Calculated properties

Compound, Symmetry, Functional, Result
Nb5N4, P31m, DFT (r2SCAN), magnetic moment per atom 0.00 μB per atom
Sr4Ni2O7, P21/c, "PBEsol+DMFT at 600 K, paramagnetic", "largest DMFT instantaneous on-site magnetic moment (z component) 1.36 μ_B; max. long-lived local moment m_z (DMFT, PM phase) 0.90 μ_B; computed energy gap of the paramagnetic state from dynamical mean-field theory 0.3 eV"